Calculated properties

compound, case, method, remark, d_min(O-Ru) [Å], Q_Bader of solute O [e], Voronoi polyhedron volume of the O impurity [Å^3]
O interstitial at the asymmetric 22° (10 -9 -1 7)/(5 -11 6 7) grain boundary in hcp Ru, "site 129 of 136, sorted from most to least stable with an ML potential, 0.84 solute atoms nm⁻²", r2SCAN meta-GGA, the solute changed the boundary's structure, 1.90, -0.98, 10.0